First-principles data

## CsV2WO8 (space group P-3m1)
r2SCAN+U results
formation energy: -2.34 eV/atom

## KZnPuO5 (space group C2/c)
r²SCAN results
formation energy: -2.13 eV/atom

## K5H4Cl (space group R-3m)
r²SCAN results
formation energy: -0.67 eV/atom

## NbV3Ru4 (space group P4/mmm)
r²SCAN results
formation energy: -0.32 eV/atom

## Na2AuSbCl6 (space group P1)
r2SCAN+rVV10 results
formation energy: -1.30 eV/atom

## Li5PaSe5 (space group C2/m)
r²SCAN results
formation energy: -1.46 eV/atom

## Pd2Cu5Al (space group Pbam)
r²SCAN results
formation energy: -0.28 eV/atom

## WMo2 (space group C2/m)
r²SCAN results
formation energy: 0.00 eV/atom

## Ho6Ni2Sn (space group Immm)
r²SCAN results
formation energy: -0.45 eV/atom

## CaMg2Ag2 (space group I4/mmm)
r²SCAN results
formation energy: -0.20 eV/atom

## C15H11ClO4 (space group P2_1)
r2SCAN+rVV10 results
formation energy: -0.26 eV/atom

## LiNpBe2H8 (space group P-3m1)
r²SCAN results
formation energy: -0.34 eV/atom

## EuZr4(PO4)6 (space group R-3)
r²SCAN results
formation energy: -3.02 eV/atom

## Ca8Fe5W3O24 (space group P-1)
r2SCAN+U results
formation energy: -2.62 eV/atom

## Ti5Rh6Sn (space group Immm)
r²SCAN results
formation energy: -0.78 eV/atom

## MoCrPt6 (space group P4/mmm)
r²SCAN results
formation energy: -0.30 eV/atom